DFT results

Te2PtS6 (C2/m) (ε_[010] = +0.75%, uniaxial) was studied in r2SCAN+D3(BJ), where its energy relative to the unstrained cell equals 0.440 meV/atom and its uniaxial stress, positive in tension equals 0.800 GPa.
Within SevenNet-l3i5 (machine-learned potential), Ni3P2 (P-4m2) (ε_[100] = +3%, uniaxial) is found to have an energy relative to the unstrained cell of 2.733 meV/atom and a uniaxial stress, positive in tension of 2.489 GPa.